Calculated properties

Compound  Space group  Method  Calculated Eg [eV]  observed
ScVSe2Te2  P-6m2  PBE+D3(BJ)  0.00  -
BaSrTi2O6  Fm-3m  GLLB-SC  3.80  Ba0.5Sr0.5TiO3 (alloy, Pm-3m): optical gap = 3.96 eV (film)